B diffusion toward the bulk at the Ru(0001) surface, 1.7 B atoms/nm², from the lowest-energy site within 2.15 Å below the surface to the lowest-energy site at a depth of 2.15–4.3 Å
functional: r2SCAN+rVV10 on rescaled rev-vdW-DF2 geometries
remark: not checked against measurements
effective barrier for the overall process, ZPE not included: 2.71 eV

SiO2 (amorphous, OH surface density 4.1/nm²), etch step (*O)SiF3 + SF4(g) → *OSF3 + SiF4(g) (SF4 breaking the last Si-O back bond; once the site has reacted with 2 HF), four-coordinate Si site, Si-F = 1.56/1.57/1.57 Å and Si-O = 1.60 Å in the initial state, 1.60 Å bond dissociates, 1.45 nm² periodic cell
functional: HSE06-D3(BJ)//r2SCAN+rVV10 with a CCSD(T) cluster correction
remark: r2SCAN+rVV10 missed its lab check on barriers; a better way to the gas may need less; one patch of a glass that a learned potential made; one site of one small amorphous model; the surface is metastable, as it has a lower form
effective barrier (largest energy rise from an earlier to a later state along the pathway, including desorption): 0.74 eV